DFT results

With DFT-PBEsol, we obtain for PtPdB (space group Pmn21, orthorhombic) (superlattice with 1/1 periodicity) an incompressibility of 220 GPa.